Simulation summary

1. HfPd9Ga2 (space group No. 123): r2SCAN enthalpy of formation -0.63 eV atom⁻¹
2. GaAl4N2P3 (space group R3m): mBEEF (remark: doubtful: it includes the strain energy of another functional's geometry) enthalpy of formation -0.65 eV atom⁻¹
3. TiNi2Zn (space group No. 123): RPA@r2SCAN enthalpy of formation -0.34 eV atom⁻¹
4. ordered Cs0.5Rb0.5Na2As (space group No. 25): HSE06 (remark: doubtful: it includes the strain energy of another functional's geometry) enthalpy of formation -0.42 eV atom⁻¹